{"formula": "SrAl2O4", "sg": "Ama2", "case": "electrons", "xc": "HSE06 + spin-orbit coupling", "Seebeck coefficient at 900 K and a carrier concentration of 1e+18 cm⁻³ [μV K⁻¹]": -534, "Seebeck coefficient at 900 K and a carrier concentration of 1e+19 cm⁻³ [μV K⁻¹]": -337, "Seebeck coefficient at 900 K and a carrier concentration of 1e+20 cm⁻³ [μV K⁻¹]": -155}
{"formula": "Ho3CuSiS7", "sg": "P63", "xc": "r²SCAN", "one-dimensional rms displacement of Ho atoms at 298 K [angstrom]": 0.086, "one-dimensional rms displacement of Cu atoms at 298 K [angstrom]": 0.103, "one-dimensional rms displacement of Si atoms at 298 K [angstrom]": 0.078, "one-dimensional rms displacement of S atoms at 298 K [angstrom]": 0.085}
{"formula": "Sc₂TeSe₂", "sg": "Immm, no. 71", "xc": "r²SCAN+rVV10", "mean Sc on-site force constant [N/m]": 109, "mean Te on-site force constant [N/m]": 88, "mean Se on-site force constant [N/m]": 109}
{"formula": "Ba(ClO3)2", "sg": "Fdd2", "xc": "r²SCAN", "static dielectric constant ε_0": 6.5}
{"formula": "CaPdF₄", "sg": "I4/mcm, no. 140", "case": "negative charge carriers (e⁻)", "xc": "HSE06 + spin-orbit coupling", "largest ratio of power factor to scattering time at 300 K [×10¹⁰ W/(m K² s)]": 15, "largest ratio of power factor to scattering time at 600 K [×10¹⁰ W/(m K² s)]": 31, "largest ratio of power factor to scattering time at 900 K [×10¹⁰ W/(m K² s)]": 36}
{"formula": "GeSbS", "sg": "Pnna, no. 52", "case": "valence-band holes", "xc": "HSE06 + spin-orbit coupling", "Seebeck coefficient at 300 K and a carrier concentration of 1e+18 cm⁻³ [μV K⁻¹]": 605, "Seebeck coefficient at 300 K and a carrier concentration of 1e+19 cm⁻³ [μV K⁻¹]": 409, "Seebeck coefficient at 300 K and a carrier concentration of 1e+20 cm⁻³ [μV K⁻¹]": 232, "Seebeck coefficient at 300 K and a carrier concentration of 1e+21 cm⁻³ [μV K⁻¹]": 97}
{"formula": "wurtzite-derived cadmium germanium nitride", "xc": "r²SCAN", "binding energy E_b of the Frohlich hole polaron [meV]": 110, "large-polaron binding energy for electrons [meV]": 30}
{"formula": "KH₃F₄", "sg": "R3̄c, no. 167", "case": "negative charge carriers (e⁻)", "xc": "r²SCAN + spin-orbit coupling", "Seebeck coefficient at 900 K and a carrier concentration of 1e+18 cm⁻³ [μV K⁻¹]": -568, "Seebeck coefficient at 900 K and a carrier concentration of 1e+19 cm⁻³ [μV K⁻¹]": -371, "Seebeck coefficient at 900 K and a carrier concentration of 1e+20 cm⁻³ [μV K⁻¹]": -184}
{"formula": "PrIr2Ge2", "sg": "P4/nmm", "xc": "r²SCAN", "dν/dP of the highest-wavenumber mode [cm-1/GPa]": 3.4, "mode Grüneisen parameter of the highest-frequency phonon": 2.04, "lowest mode gamma of vibrations at 50 cm-1 or higher": 0.2, "incompressibility [GPa]": 167}
{"formula": "SrYCuTe₂S", "sg": "Cmcm, no. 63", "case": "negative charge carriers (e⁻)", "xc": "r²SCAN + spin-orbit coupling", "remark": "The undoped crystal's own electrons and holes change the coefficient by 10 μV/K or more up to 10¹⁸ per cm³ at 900 K, and the second set's often at heavier doping and lower temperature too. Those values hang on the gap, and on giving electrons and holes the same relaxation time. r2SCAN usually makes a gap too narrow. HSE06 gives these bands a gap of 1.04 eV", "Seebeck coefficient at 900 K and a carrier concentration of 1e+18 cm⁻³ [μV K⁻¹]": -309, "Seebeck coefficient at 900 K and a carrier concentration of 1e+19 cm⁻³ [μV K⁻¹]": -349, "Seebeck coefficient at 900 K and a carrier concentration of 1e+20 cm⁻³ [μV K⁻¹]": -171}
{"formula": "FeV₃O₈", "sg": "Cm, no. 8", "xc": "r²SCAN+U and HSE06", "remark": "signs depend on the cell's orientation", "piezoelectric coefficient d31 [pC/N]": -1.3, "piezoelectric coefficient d32 [pC/N]": 0.3, "piezoelectric coefficient d33 [pC/N]": -5.0, "piezoelectric coefficient d35 [pC/N]": 2.2}
{"formula": "SrFe₃(P₂O₇)₂", "sg": "P2₁/c, no. 14", "xc": "r²SCAN+U", "vib. free energy (50 K) [meV atom⁻¹]": 89, "vib. free energy (100 K) [meV atom⁻¹]": 88, "vib. free energy (200 K) [meV atom⁻¹]": 80, "vib. free energy (298 K) [meV atom⁻¹]": 66, "vib. free energy (600 K) [meV atom⁻¹]": -9, "vib. free energy (1000 K) [meV atom⁻¹]": -161}
{"formula": "Cs₃BAs₂", "sg": "C2/c, no. 15", "case": "valence-band holes", "xc": "HSE06 + spin-orbit coupling", "Seebeck coefficient at 900 K and a carrier concentration of 1e+18 cm⁻³ [μV K⁻¹]": 780, "Seebeck coefficient at 900 K and a carrier concentration of 1e+19 cm⁻³ [μV K⁻¹]": 582, "Seebeck coefficient at 900 K and a carrier concentration of 1e+20 cm⁻³ [μV K⁻¹]": 384, "Seebeck coefficient at 900 K and a carrier concentration of 1e+21 cm⁻³ [μV K⁻¹]": 186}
{"formula": "CsHg₅Cl₁₁", "sg": "C2/m, no. 12", "xc": "r²SCAN+rVV10", "specific heat c_v at 298 K [kJ/(kg K)]": 0.265}
{"formula": "MgInAlSe4", "sg": "I-4", "xc": "r²SCAN+rVV10", "root mean square atomic displacement (Mg, ∥ c, 298 K) [angstrom]": 0.135, "square root of the mean-square displacement (MSD) of Mg along an axis normal to c at 298 K [angstrom]": 0.120, "root mean square atomic displacement (In, ∥ c, 298 K) [angstrom]": 0.120, "square root of the mean-square displacement (MSD) of In along an axis normal to c at 298 K [angstrom]": 0.113, "root mean square atomic displacement (Al, ∥ c, 298 K) [angstrom]": 0.105, "square root of the mean-square displacement (MSD) of Al along an axis normal to c at 298 K [angstrom]": 0.119}
{"formula": "RbAuO₂", "sg": "Cmcm, no. 63", "case": "valence-band holes", "xc": "HSE06 + spin-orbit coupling", "Seebeck coefficient at 900 K and a carrier concentration of 1e+18 cm⁻³ [μV K⁻¹]": 833, "Seebeck coefficient at 900 K and a carrier concentration of 1e+19 cm⁻³ [μV K⁻¹]": 634, "Seebeck coefficient at 900 K and a carrier concentration of 1e+20 cm⁻³ [μV K⁻¹]": 436, "Seebeck coefficient at 900 K and a carrier concentration of 1e+21 cm⁻³ [μV K⁻¹]": 239}